Computed values

We ran the Bethe-Salpeter equation (on r2SCAN's bands) on Ti₂Ba₂SiO₈ (Pc, monoclinic) (gap: HSE06) and found that its BSE binding energy of the lowest singlet exciton is 1.770 eV, its splitting between the lowest singlet and the lowest bright exciton is 332 meV, its energy of the first non-dark singlet exciton relative to the lowest singlet is 0.000 meV, its total oscillator strength per unit volume of the lowest-energy bright exciton is 0.40 per nm³, its oscillator strength f of the lowest-energy bright exciton, maximized over light polarization is 1.2 per nm³ and its exciton singlet–triplet splitting is 110.3 meV. We ran the Bethe-Salpeter equation (on r2SCAN's bands) on PdBrCl (P3m1) and found that its BSE binding energy of the lowest singlet exciton is 0.546 eV and its exciton singlet–triplet splitting is 301.4 meV. When Na2TlAgF6 (R3) is calculated with the Bethe-Salpeter equation (on r2SCAN's bands), the BSE binding energy of the lowest singlet exciton is 1.573 eV, the splitting between the lowest singlet and the lowest bright exciton is 784 meV, the total oscillator strength per unit volume of the lowest-energy bright exciton is 0.15 per nm³ and the exciton singlet–triplet splitting is 289.0 meV. We ran the Bethe-Salpeter equation (on r2SCAN's bands) on InMgBr₃ (R-3, rhombohedral) and found that its BSE binding energy of the lowest singlet exciton is 0.628 eV, its splitting between the lowest singlet and the lowest bright exciton is 0.000 meV, its total oscillator strength per unit volume of the lowest-energy bright exciton is 3.71 per nm³, its oscillator strength f of the lowest-energy bright exciton, maximized over light polarization is 5.6 per nm³ and its exciton singlet–triplet splitting is 643.6 meV. We ran the Bethe-Salpeter equation (on r2SCAN's bands) on hafnon (HfSiO₄) (gap: G0W0) and found that its BSE binding energy of the lowest singlet exciton is 1.186 eV, its energy of the first non-dark singlet exciton relative to the lowest singlet is 0.000 meV and its exciton singlet–triplet splitting is 127.2 meV. When cubic Sc2O3 (Ia-3) is calculated with the Bethe-Salpeter equation (on r2SCAN's bands), the BSE binding energy of the lowest singlet exciton is 0.510 eV, the splitting between the lowest singlet and the lowest bright exciton is 327 meV, the energy of the first non-dark singlet exciton relative to the lowest singlet is 293 meV, the total oscillator strength per unit volume of the lowest-energy bright exciton is 0.23 per nm³, the oscillator strength f of the lowest-energy bright exciton, maximized over light polarization is 0.2 per nm³ and the exciton singlet–triplet splitting is 26.0 meV. We ran the Bethe-Salpeter equation (on r2SCAN's bands) on TiLi₂Cl₆ (P-31m, trigonal) (gap: G0W0) and found that its BSE binding energy of the lowest singlet exciton is 1.206 eV, its energy of the first bright exciton relative to the lowest singlet is 288 meV, its total oscillator strength per unit volume of the lowest-energy bright exciton is 0.35 per nm³, its oscillator strength f of the lowest-energy bright exciton, maximized over light polarization is 1.1 per nm³ and its exciton singlet–triplet splitting is 132.5 meV. We ran the Bethe-Salpeter equation (on r2SCAN's bands) on Y₂O₂Se (P-3m1, trigonal) and found that its BSE binding energy of the lowest singlet exciton is 0.219 eV. We ran the Bethe-Salpeter equation (on r2SCAN's bands) on ScCa₂KO₄ (Cmmm, orthorhombic) (gap: G0W0) and found that its BSE binding energy of the lowest singlet exciton is 0.640 eV and its exciton singlet–triplet splitting is 97.8 meV. We ran the Bethe-Salpeter equation (on r2SCAN's bands) on SnCsF₃ (Cmcm, orthorhombic) and found that its BSE binding energy of the lowest singlet exciton is 1.077 eV, its splitting between the lowest singlet and the lowest bright exciton is 0.000 meV, its energy of the first non-dark singlet exciton relative to the lowest singlet is 0.000 meV, its total oscillator strength per unit volume of the lowest-energy bright exciton is 2.80 per nm³, its oscillator strength f of the lowest-energy bright exciton, maximized over light polarization is 8.4 per nm³ and its exciton singlet–triplet splitting is 688.8 meV. When SbCl₃ (P6₃/mmc, hexagonal) is calculated with the Bethe-Salpeter equation (on r2SCAN's bands), the BSE binding energy of the lowest singlet exciton is 1.089 eV, the splitting between the lowest singlet and the lowest bright exciton is 470 meV, the total oscillator strength per unit volume of the lowest-energy bright exciton is 0.38 per nm³, the oscillator strength f of the lowest-energy bright exciton, maximized over light polarization is 0.6 per nm³ and the exciton singlet–triplet splitting is 819.8 meV. When RhKCs₂F₆ (Fm-3m, cubic) is calculated with the Bethe-Salpeter equation (on r2SCAN's bands), the BSE binding energy of the lowest singlet exciton is 4.504 eV and the exciton singlet–triplet splitting is 598.5 meV. We ran the Bethe-Salpeter equation (on r2SCAN's bands) on Nb₂CaO₄ (Pbcm, orthorhombic) (gap: HSE06) and found that its BSE binding energy of the lowest singlet exciton is 0.208 eV, its splitting between the lowest singlet and the lowest bright exciton is 89 meV and its energy of the first non-dark singlet exciton relative to the lowest singlet is 89 meV. When SnTlBrF₂ (Ima2, orthorhombic) is calculated with the Bethe-Salpeter equation (on r2SCAN's bands), the BSE binding energy of the lowest singlet exciton is 0.633 eV, the splitting between the lowest singlet and the lowest bright exciton is 0.000 meV, the total oscillator strength per unit volume of the lowest-energy bright exciton is 7.13 per nm³, the oscillator strength f of the lowest-energy bright exciton, maximized over light polarization is 21.4 per nm³ and the exciton singlet–triplet splitting is 451.5 meV. We ran the Bethe-Salpeter equation (on r2SCAN's bands) on HfO₅Cl₂ (C222, orthorhombic) and found that its BSE binding energy of the lowest singlet exciton is 2.409 eV, its splitting between the lowest singlet and the lowest bright exciton is 1798 meV, its energy of the first non-dark singlet exciton relative to the lowest singlet is 526 meV, its total oscillator strength per unit volume of the lowest-energy bright exciton is 0.19 per nm³, its oscillator strength f of the lowest-energy bright exciton, maximized over light polarization is 0.6 per nm³ and its exciton singlet–triplet splitting is 688.5 meV. We ran the Bethe-Salpeter equation (on r2SCAN's bands) on CsSiBr3 (P21/m) and found that its BSE binding energy of the lowest singlet exciton is 1.121 eV, its splitting between the lowest singlet and the lowest bright exciton is 27 meV, its total oscillator strength per unit volume of the lowest-energy bright exciton is 1.23 per nm³ and its exciton singlet–triplet splitting is 1000.1 meV. When Ca2TiSiO6 (Fm-3m) is calculated with the Bethe-Salpeter equation (on r2SCAN's bands), the BSE binding energy of the lowest singlet exciton is 0.720 eV, the energy of the first non-dark singlet exciton relative to the lowest singlet is 615 meV and the exciton singlet–triplet splitting is 111.7 meV. We ran the Bethe-Salpeter equation (on r2SCAN's bands) on KSiBO₄ (Pna2₁, orthorhombic) (gap: G0W0) and found that its BSE binding energy of the lowest singlet exciton is 0.930 eV, its energy of the first non-dark singlet exciton relative to the lowest singlet is 448 meV and its exciton singlet–triplet splitting is 80.6 meV. When Ba2GeSiO6 (Cm) is calculated with the Bethe-Salpeter equation (on r2SCAN's bands), the BSE binding energy of the lowest singlet exciton is 0.715 eV, the splitting between the lowest singlet and the lowest bright exciton is 0.000 meV, the total oscillator strength per unit volume of the lowest-energy bright exciton is 0.46 per nm³ and the exciton singlet–triplet splitting is 170.3 meV. When KTlCl2 (P4/mmm) is calculated with the Bethe-Salpeter equation (on r2SCAN's bands), the BSE binding energy of the lowest singlet exciton is 0.360 eV, the splitting between the lowest singlet and the lowest bright exciton is 0.000 meV, the total oscillator strength per unit volume of the lowest-energy bright exciton is 1.27 per nm³ and the oscillator strength f of the lowest-energy bright exciton, maximized over light polarization is 1.9 per nm³. We ran the Bethe-Salpeter equation (on r2SCAN's bands) on RbNa3TiS4 (R3m) and found that its BSE binding energy of the lowest singlet exciton is 2.123 eV, its splitting between the lowest singlet and the lowest bright exciton is 184 meV, its total oscillator strength per unit volume of the lowest-energy bright exciton is 0.16 per nm³, its oscillator strength f of the lowest-energy bright exciton, maximized over light polarization is 0.5 per nm³ and its exciton singlet–triplet splitting is 211.8 meV.